Calculated properties

monoclinic HfO2 in #14, Au-on-Hf substitution (AuHf), net spin 1 μB at charge 0 and 0 μB at charge -1 by DFT-r2SCAN (remark: one charge is never the lowest (negative U); the host also self-traps holes; from an extrapolated curve; such barriers missed their lab check, and real ones can be far lower) => classical capture barrier from the configuration-coordinate curves (hole capture at charge -1) 0.07 eV, Marcus capture barrier (hole capture at charge -1) 0.10 eV
4H-SiC, Pt-on-Si substitution (PtSi), on the hexagonal site of Si, net spin 2 μB at charge 0 and 3 μB at charge -1 by DFT-HSE06 (remark: the spin is unsure; such barriers missed their lab check, and real ones can be far lower) => classical capture barrier from the configuration-coordinate curves (electron capture at charge 0) 0.93 eV, Marcus capture barrier (electron capture at charge 0) 1.09 eV, Marcus capture barrier (hole capture at charge -1) 1.63 eV